| Formula | Symmetry | Functional | DD-r²SCANH direct–fundamental gap difference E_g,dir − E_g [eV] |
|---|---|---|---|
| Ag3Pb2Cl7 | Cmc21, #36 | DD-r²SCANH with spin-orbit coupling | 0.06 |
| chalcopyrite MgSnAs2 | - | DD-r²SCANH with spin-orbit coupling | 0.00 |
| inverse spinel Zn2SnO4 | Imma, #74 | DD-r²SCANH with spin-orbit coupling | 0.00 |
| delafossite CuGaO2 | - | DD-r²SCANH with spin-orbit coupling | 1.30 |